DFT results

Compound & Case & Theory & Remark & Result \\
\hline
bare Ru(0001) slab & reaction Hf(NMe2)4 → C8H23HfN4* + H* (by C-H scission; Hf(NMe2)4 = tetrakis(dimethylamido)hafnium) at a full inhibitor layer of methanethiol (bound by MeSH → CH3S* + ½ H2; 6.3 per nm²), 10 Pa gas pressure, 1.57 nm² cell & transition-state theory on r2SCAN+rVV10 & not checked against measurements; assumes that the H is carried off; with estimated vibrations & log10 of the site-normalised net rate (s⁻¹) at 150 °C, parallel reactions not considered -16.6; log10 of the site-normalised net rate (s⁻¹) at 250 °C, parallel reactions not considered -14.7; log10 of the site-normalised net rate (s⁻¹) at 350 °C, parallel reactions not considered -13.4 \\
amorphous Si3N4, surface groups: 4.3 NH2/nm² + 4.3 NH/nm² & reaction [C5H7O2]* + MoOF4 → F* + [C5H7O2]MoOF3 at a full inhibitor layer of acetylacetone (enol) (bound by Hacac + NH2* → C5H7O2* + NH3; 3.4 per nm²), 10 Pa gas pressure, 1.16 nm² cell & transition-state theory on optB88-vdW//r2SCAN+rVV10 & not checked against measurements; its edge-sharing tetrahedra may be unusually reactive; one patch of a glass that a learned potential made; the slab has a lower form; with estimated vibrations & log10 of the site-normalised net rate (s⁻¹) at 250 °C, parallel reactions not considered -18.1; log10 of the site-normalised net rate (s⁻¹) at 400 °C, parallel reactions not considered -13.7; log10 of the site-normalised net rate (s⁻¹) at 550 °C, parallel reactions not considered -10.9 \\
bare Mo(110) slab & reaction Hf(NMe2)4 → Hf(NMe2)3* + NMe2* (Hf(NMe2)4 = tetrakis(dimethylamido)hafnium) at a full inhibitor layer of 3-hexyne (bound by hexyne → C6H9* + ½ H2; 3.3 per nm²), 10 Pa gas pressure, 1.54 nm² cell & transition-state theory on r2SCAN+rVV10 & not checked against measurements; a structure isn't fully relaxed; from a constrained structure, not a true saddle; the final products' energy is unknown; with estimated vibrations & log10 of the site-normalised net rate (s⁻¹) at 150 °C, parallel reactions not considered -38.1; log10 of the site-normalised net rate (s⁻¹) at 250 °C, parallel reactions not considered -32.1; log10 of the site-normalised net rate (s⁻¹) at 350 °C, parallel reactions not considered -27.9 \\
amorphous HfO2 with 6.7 OH/nm² & reaction O-[C3H9Si]* + HfCp2Me2 → O-Hf(C5H5)2Me* + [C3H9Si]Me (HfCp2Me2 = bis(cyclopentadienyl)dimethylhafnium) at a full inhibitor layer of (dimethylamino)trimethylsilane (bound by SiMe3(NMe2) + H* → SiC3H9* + C2H7N; 2.5 per nm²), 10 Pa gas pressure, 1.19 nm² cell & transition-state theory on rev-vdW-DF2//r2SCAN+rVV10 & not checked against measurements; from a constrained structure, not a true saddle; one patch of a glass that a learned potential made; the final products' energy is unknown; with estimated vibrations & log10 of the site-normalised net rate (s⁻¹) at 150 °C, parallel reactions not considered -40.7; log10 of the site-normalised net rate (s⁻¹) at 250 °C, parallel reactions not considered -33.4; log10 of the site-normalised net rate (s⁻¹) at 350 °C, parallel reactions not considered -28.5 \\
amorphous SiO2 with 4.1 OH/nm² & reaction Mo(cht)(CO)3 → Mo(cht)(CO)2* + CO (Mo(cht)(CO)3 = tricarbonyl(cycloheptatriene)molybdenum) at a full inhibitor layer of bis(dimethylamino)dimethylsilane (bound by SiMe2(NMe2)2 + H* → SiC4H12N* + C2H7N; 2.1 per nm²), less one molecule per cell,, 10 Pa gas pressure, 1.45 nm² cell & transition-state theory on ωB97M-V//r2SCAN+rVV10 & not checked against measurements; a lower path may exist; an unconfirmed saddle; one patch of a glass that a learned potential made; the reference layer relaxed to a lower form; the separated products may be too high; the slab has a lower form; with estimated vibrations & log10 of the site-normalised net rate (s⁻¹) at 150 °C, parallel reactions not considered -9.8; log10 of the site-normalised net rate (s⁻¹) at 250 °C, parallel reactions not considered -8.0; log10 of the site-normalised net rate (s⁻¹) at 350 °C, parallel reactions not considered -6.8 \\
amorphous Al2O3 with 7.2 OH/nm² & reaction O-H* + MoO2Cl2 → O-MoO2Cl* + HCl at a full inhibitor layer of methanesulfonic acid (bound by MeSO3H + OH* → CH3SO3* + H2O; 3.6 per nm²), less one molecule per cell,, 10 Pa gas pressure, 1.11 nm² cell & transition-state theory on r2SCAN+rVV10 & not checked against measurements; one patch of a glass that a learned potential made; the slab has a lower form; with estimated vibrations & log10 of the site-normalised net rate (s⁻¹) at 250 °C, parallel reactions not considered -0.7; log10 of the site-normalised net rate (s⁻¹) at 400 °C, parallel reactions not considered -0.7; log10 of the site-normalised net rate (s⁻¹) at 550 °C, parallel reactions not considered -0.6 \\
TiN(100) (clean surface) & reaction Ru(EtCp)(dmpd) → Ru(EtCp)* + dmpd* (Ru(EtCp)(dmpd) = (2,4-dimethylpentadienyl)(ethylcyclopentadienyl)ruthenium) at a full inhibitor layer of bis(dimethylamino)dimethylsilane (bound by SiMe2(NMe2)2 → SiC4H12N* + C2H6N*; 1.1 per nm²), less one molecule per cell,, 10 Pa gas pressure, 1.78 nm² cell & transition-state theory on optB88-vdW//r2SCAN+rVV10 & not checked against measurements; from a constrained structure, not a true saddle; its electronic state is in doubt; with estimated vibrations & log10 of the site-normalised net rate (s⁻¹) at 150 °C, parallel reactions not considered -15.5; log10 of the site-normalised net rate (s⁻¹) at 250 °C, parallel reactions not considered -12.8; log10 of the site-normalised net rate (s⁻¹) at 350 °C, parallel reactions not considered -10.9 \\
bare W(110) slab & reaction [C4H9N]H* + HfCl4 → [C4H9N]HfCl3* + HCl at a full inhibitor layer of butylamine (bound by BuNH2 → C4H10N* + ½ H2; 6.1 per nm²), 10 Pa gas pressure, 1.48 nm² cell & transition-state theory on rev-vdW-DF2//r2SCAN+rVV10 & not checked against measurements; from a constrained structure, not a true saddle; the final products' energy is unknown; with estimated vibrations & log10 of the site-normalised net rate (s⁻¹) at 150 °C, parallel reactions not considered -52.2; log10 of the site-normalised net rate (s⁻¹) at 250 °C, parallel reactions not considered -42.4; log10 of the site-normalised net rate (s⁻¹) at 350 °C, parallel reactions not considered -35.7 \\
amorphous Ta2O5 with 4.7 OH/nm² & reaction MoCl5 → MoCl4* + Cl* at a full inhibitor layer of acetylacetone (enol) (bound by Hacac + OH* → C5H7O2* + H2O; 3.1 per nm²), 10 Pa gas pressure, 1.27 nm² cell & transition-state theory on optB88-vdW//r2SCAN+rVV10 & not checked against measurements; a product has no bond to the surface, and might desorb; a surface atom is drawn up, over an unknown barrier; from a constrained structure, not a true saddle; one patch of a glass that a learned potential made; other bonds change too; the product can fall back, so it assumes a further step that takes 1 s; the slab has a lower form; with estimated vibrations & log10 of the site-normalised net rate (s⁻¹) at 250 °C, parallel reactions not considered 3.9; log10 of the site-normalised net rate (s⁻¹) at 400 °C, parallel reactions not considered 3.2; log10 of the site-normalised net rate (s⁻¹) at 550 °C, parallel reactions not considered 1.1 \\